Simulation summary

Compound; Space group; Case; Theory; Remark; Result
YbCo3; R-3m; -; EV93; 4f moments left out; "D(E) averaged from about 0.4 eV below to about 0.4 eV above E_F 1.114 states/eV per atom; spin polarisation of the electronic states near the Fermi level -73.77 %; maximum local spin moment 1.652 μB"
Ba3Cu2Fe2O5Se2; I4/mmm; neutral Se vacancy, 28-atom cell; BEEF-vdW; not the ground state; "D(E) averaged from about 0.4 eV below to about 0.4 eV above E_F 0.402 states/eV per atom; spin polarisation of the electronic states near the Fermi level -25.50 %; total spin magnetic moment of the cell 15.82 μB; maximum local spin moment 3.417 μB"
hexagonal PuGa3; -; Zn-on-Ga substitution (Zn_Ga), 1 in every 18 substituted; DFT (LDA); not the ground state; "D(E) averaged from about 0.4 eV below to about 0.4 eV above E_F 1.851 states/eV per atom; spin polarisation of the electronic states near the Fermi level 74.98 %; total spin magnetic moment of the cell 31.71 μB; maximum local spin moment 4.776 μB"
tetragonal Ba2IrGaN; P4/mmm; Sr-on-Ba substitution (Sr_Ba), 1 in every 12 substituted; DFT-PBEsol; -; D(E) averaged from about 0.4 eV below to about 0.4 eV above E_F 0.569 states/eV per atom
monoclinic TaMo2S3Se3; Cm; neutral Se self-interstitial (Se_i), periodic cell with 27 atoms; DFT (LDA); -; D(E) averaged from about 0.4 eV below to about 0.4 eV above E_F 0.233 states/eV per atom
monoclinic Ta3NbAs4Se4; C2; -; DFT-HSE06; -; D(E) averaged from about 0.4 eV below to about 0.4 eV above E_F 0.333 states/eV per atom
Ru5Pt; P-62m; -; DFT-HSE06; -; D(E) averaged from about 0.4 eV below to about 0.4 eV above E_F 0.698 states/eV per atom
hexagonal CaPt3Al2; P6/mmm; Sc-on-Ca substitution (Sc_Ca), 16.7% Sc doping; OFR2; -; D(E) averaged from about 0.4 eV below to about 0.4 eV above E_F 0.316 states/eV per atom
Ag2MnSbSe4; Pmn21; Bi substituting for Se (site 1 of 3), 6.25% Bi; DFT (LDA); -; "D(E) averaged from about 0.4 eV below to about 0.4 eV above E_F 0.332 states/eV per atom; spin polarisation of the electronic states near the Fermi level 47.82 %; total spin magnetic moment of the cell 15.35 μB; maximum local spin moment 4.079 μB"
MgHfNi; P-62m; -; MVS; -; D(E) averaged from about 0.4 eV below to about 0.4 eV above E_F 0.727 states/eV per atom
hexagonal Sc2Se; P6_3/mmc; Cl-on-Se substitution (Cl_Se), 1 in every 8 substituted; rVV10; -; D(E) averaged from about 0.4 eV below to about 0.4 eV above E_F 1.312 states/eV per atom
rhombohedral Ba2PdAu6Si; R-3m; neutral Ba vacancy (V_Ba), periodic cell with 30 atoms; DFT-r2SCAN; -; D(E) averaged from about 0.4 eV below to about 0.4 eV above E_F 0.316 states/eV per atom
tetragonal WMoCuAl5; P4/mmm; Ti-on-W substitution (Ti_W), 1 in every 4 substituted; DFT-r2SCAN; -; D(E) averaged from about 0.4 eV below to about 0.4 eV above E_F 0.271 states/eV per atom
tetragonal ScPt5P; P4/mmm; -; DFT (LDA); -; D(E) averaged from about 0.4 eV below to about 0.4 eV above E_F 0.237 states/eV per atom
monoclinic Ba2Sr8Mg; C2/m; -; HSE12s; -; D(E) averaged from about 0.4 eV below to about 0.4 eV above E_F 1.259 states/eV per atom
trigonal TaTi2Sn2Se10; P3m1; P-on-Se substitution (P_Se) (site 9 of 10), 1 in every 30 substituted; TM; -; D(E) averaged from about 0.4 eV below to about 0.4 eV above E_F 0.379 states/eV per atom
orthorhombic Sr2AgCu3P4; C222; Mn-on-Cu substitution (Mn_Cu) (5-fold site), 1 in every 9 substituted; BEEF-vdW; -; D(E) averaged from about 0.4 eV below to about 0.4 eV above E_F 0.349 states/eV per atom
Co2FeAl; Fm-3m; Ru substituting for Co, 25% Ru; DFT-PBEsol; -; "D(E) averaged from about 0.4 eV below to about 0.4 eV above E_F 0.487 states/eV per atom; spin polarisation of the electronic states near the Fermi level 11.41 %; total spin magnetic moment of the cell 9.039 μB; maximum local spin moment 2.768 μB"
Ta2Ru3Co3; Pmm2; Fe substituting for Co (site 1 of 2), 1 in 12; r2SCAN+rVV10; doubtful: the cells may be in different spin or electronic states, so their differences needn't come from the stated change; "D(E) averaged from about 0.4 eV below to about 0.4 eV above E_F 0.840 states/eV per atom; total spin magnetic moment of the cell 19.99 μB"
BaSb3; C2/m; -; r2SCAN+SOC; -; D(E) averaged from about 0.4 eV below to about 0.4 eV above E_F 0.161 states/eV per atom
monoclinic HfTa4VC4; P2/m; neutral C self-interstitial (C_i), periodic cell with 30 atoms; DFT-r2SCAN; -; D(E) averaged from about 0.4 eV below to about 0.4 eV above E_F 0.372 states/eV per atom
monoclinic Ti4Al7Ge; C2; intermediate pair; DFT (LDA); -; D(E) averaged from about 0.4 eV below to about 0.4 eV above E_F 0.511 states/eV per atom
hexagonal WMo2SnS8; P-6m2; neutral S vacancy (V_S) (site 1 of 4), periodic cell with 48 atoms; rVV10; -; D(E) averaged from about 0.4 eV below to about 0.4 eV above E_F 0.127 states/eV per atom
orthorhombic Ca2YAu3; Cmmm; neutral antisite Au on the Y sublattice (Au_Y), periodic cell with 24 atoms; DFT-r2SCAN; -; D(E) averaged from about 0.4 eV below to about 0.4 eV above E_F 0.577 states/eV per atom